{"formula": "BaB2C2", "sg": "P4/mbm", "xc": "DFT (r2SCAN)", "elastic constant (C11) [GPa]": 309, "elastic constant (C12) [GPa]": 178, "elastic constant (C13) [GPa]": 24.4, "elastic constant (C33) [GPa]": 177, "elastic constant (C44) [GPa]": 54.4, "elastic constant (C66) [GPa]": 176}
{"formula": "LiBa4Y2Cu5O14", "sg": "Fmm2", "xc": "DFT (r2SCAN)", "states at the Fermi level per eV per atom of its element (Ba 5d)": 0.017, "states at the Fermi level per eV per atom of its element (Y 4d)": 0.005, "states at the Fermi level per eV per atom of its element (Cu 3d)": 0.27, "states at the Fermi level per eV per atom of its element (O 2p)": 0.23}
{"formula": "LaSbS2Br2", "sg": "P21/c", "xc": "r2SCAN+rVV10", "elastic constant (C46) [GPa]": 0.6}
{"formula": "NH4(H3PO4)(H2PO4)", "sg": "P21/c", "xc": "r2SCAN+rVV10", "electrons per atom (filled shells, N 2p)": 4.2, "band centre from the valence band top (filled shells, N 2p) [eV]": -6.37, "electrons per atom (filled shells, H 1s)": 0.4, "band centre from the valence band top (filled shells, H 1s) [eV]": -6.77, "electrons per atom (filled shells, P 3p)": 1.1, "band centre from the valence band top (filled shells, P 3p) [eV]": -5.10}
{"formula": "LiAcNI", "sg": "R3m", "xc": "r2SCAN+rVV10", "distance to the next valence band [eV]": 0.08}
{"formula": "Sr2TaMoO6", "sg": "P21/c", "xc": "hybrid DFT (HSE06)", "sizes of the largest moments within atomic spheres (Mo) [μB]": 1.64}
{"formula": "YScNiRh", "sg": "F-43m", "xc": "DFT (r2SCAN)", "wavelength (dip in reflectance) [nm]": 480, "reflectance (dip in reflectance) [%]": 35}
{"formula": "Ca2NiAl4Sn2", "sg": "I4/mmm", "xc": "DFT (r2SCAN)", "resistivity times mean free path along worst axis [×10⁻¹⁶ Ω m²]": 56.5}